formula	system	theory	remark	⁶⁷Zn NMR quadrupolar coupling parameter C_Q [MHz]
amorphous In-Zn oxide (In:Zn = 1:5)	Zn atom (bonded to 4 O at 1.96 to 2.07 Å), defect-free, quenched sample 5	LAK on r2SCAN geometries	such values missed their lab check; a learned potential made the glass	16.8
a-In–Ga–Zn–O with cation ratio In:Ga:Zn = 3:1:1	Zn atom (bonded to 4 O; 3.94 Å from the defect) at an O vacancy (charge +2; the missing O was bonded to 3 In and 1 Zn; nearest metals In at 2.2 Å, In at 2.4 Å, Zn at 2.7 Å, In at 2.7 Å and Zn at 2.9 Å)	HSE06 on r2SCAN geometries	such values missed their lab check; a learned potential made the glass	14.9